PBEsol on r²SCAN geometries run on Ru-site W in amorphous Ru₅₀Zr₅₀, mean over sites (remark: the same calculation in r2SCAN missed its lab check; a learned potential made the glass; some hops differ from the host atom's; sites were chosen for an easy hop of the host's atom) finished: ΔE_a vs Ru self-diffusion, vacancy hop (barrier difference − binding) = 0.61 eV
r²SCAN-D4/SMD//B3LYP-D4 run on silicon–chlorine bond cleavage by H₃PO₄ in aqueous media on a halogen-etched silicon surface modeled as a Si(SiH₃)₃–Cl cluster, 3 further explicit waters, etchant at 1 mol/L, associative path (remark: this method missed its lab check; rough, as its top isn't a saddle) finished: activation free energy at 25 °C (largest rise from the reactants or any earlier minimum) = 70.6 kJ mol⁻¹, log10 of the pseudo-first-order Eyring rate constant per bond in s⁻¹ at 25 °C and 1 mol/L etchant = 0.4
transition-state theory on HSE06-D3(BJ)//r²SCAN+rVV10 run on methylated amorphous SiO2 (a model of SiOCH), with 2.8 Si-CH3 and 1.4 OH per nm², reaction PH2(tBu) → C4H10P* + H* (by P-H scission, with the H going to the surface's O, opening one of the surface's Si-O bonds; PH2(tBu) = (tert-butyl)phosphine), 1.45 nm² cell, gas at 10 Pa (remark: r2SCAN+rVV10 missed its lab check on sticking probabilities; one patch of a glass that a learned potential made; the product can fall back, so it assumes a further step that takes 1 s; the slab may have a lower form; with estimated vibrations) finished: log10 of the net turnover frequency in s⁻¹ at 150 °C, neglecting competing reactions = -32.9, log10 of the net turnover frequency in s⁻¹ at 250 °C, neglecting competing reactions = -29.4, log10 of the net turnover frequency in s⁻¹ at 350 °C, neglecting competing reactions = -27.0, log10 of the net turnover frequency in s⁻¹ at 450 °C, neglecting competing reactions = -25.2
r2SCAN run on S occupying an interfacial Si site in the coincidence-matched Si-terminated CoSi₂(111)/β-Si₃N₄(0001) heterostructure, substituting on the most open Si site, one solute atom per 0.49 nm², matched at 4:1 surface cells, rotated by 0°, Si3N4 strained by -1.2% and -1.2% (remark: not checked against measurements; an idealized interface, with no sites tried inside the Si3N4) finished: segregation energy relative to a substitutional site in bulk CoSi₂ (negative = favorable segregation) = -0.06 eV